{"formula": "rock-salt MgSe", "sg": "Fm-3m", "xc": "HSE06 hybrid DFT", "calculated band gap [eV]": 2.64, "experiment": "MgSe (zinc blende, F-43m): band gap 4.05 eV (300 K)"}
{"formula": "Hf2ZrTi2N5", "sg": "Imm2", "case": "(010)-oriented surface, 4.4 Å slab", "xc": "PET-OMat-S (machine-learned potential)", "surface energy [J/m²]": 1.15}
{"formula": "Al3P2As", "sg": "P3m1", "case": "neutral P vacancy defect (VP) (site 1 of 2), 24-atom simulation cell", "xc": "r2SCAN meta-GGA", "mean outward shift of the defect site's first shell of neighbours [Å]": -0.143, "largest shift of a host atom [Å]": 0.459}
{"formula": "AlGa2P3", "sg": "Cmc2_1", "case": "(100)-oriented surface, 5.8 Å slab", "xc": "DFT (PBE)", "calculated band gap [eV]": 1.21}
{"formula": "In2AlGaMg2O8", "sg": "Pm", "xc": "DFT (PBE)", "volume [Å³ per atom]": 11.8}
{"formula": "NbAs2", "sg": "I4/mmm", "case": "Ti dopant on a Nb site (TiNb), doped with 11.1% titanium", "xc": "DFT (PBE)", "density of states within about 0.4 eV of the Fermi level [states/eV per atom]": 0.479}
{"formula": "Bi2BrCl5", "case": "2D sheet", "xc": "LAK", "remark": "doubtful", "ionization potential [eV]": 8.14}
{"formula": "K4ZnPAs", "sg": "R3m", "case": "(11-20)-oriented surface, 11.3 Å slab", "xc": "MS2", "calculated band gap [eV]": 0.81}
{"formula": "Ta2NbRu3", "sg": "P4/mmm", "case": "(110)-oriented surface, 4.3 Å slab", "xc": "DFT (PBE)", "density of states within about 0.2 eV of the Fermi level [states/eV per atom]": 1.177}
{"formula": "InGaAl2O6", "sg": "Cm", "case": "N dopant on an O site (NO) (next to 2 Al, 1 Ga and 1 In), 1 out of 18", "xc": "PBE+D3", "net spin moment of the cell [μB]": 1, "largest spin moment on one atom [μB]": 0.718}
{"formula": "Ga2AlBAs4", "sg": "P3m1", "case": "(11-20) surface, 7.7 Å film", "xc": "r2SCAN meta-GGA", "ionization potential [eV]": 5.36}
{"formula": "HgZn4Se3Te2", "sg": "R3m", "case": "(11-20) surface, 4.2 Å film", "xc": "DFT (PBEsol)", "ionization potential [eV]": 5.53}
{"formula": "Mn2CuSn", "sg": "Ama2", "case": "(100)-oriented surface, 6.4 Å slab", "xc": "PET-OMat-S (machine-learned potential)", "surface energy [J/m²]": 1.01}
{"formula": "W3MoS7Te", "sg": "Cm", "case": "2D sheet, 2-layer-thick film", "xc": "PBE+D3(BJ)", "remark": "doubtful", "ionization potential [eV]": 4.62}
{"formula": "fcc Ca", "case": "(110)-oriented surface, 9.6 Å slab", "xc": "DFT (PBE)", "surface energy [J/m²]": 0.53}
{"formula": "Ge4S3Se5", "sg": "C2", "case": "(100)-oriented surface, 5.1 Å slab", "xc": "PBE0@PBE", "electron affinity [eV]": 3.80}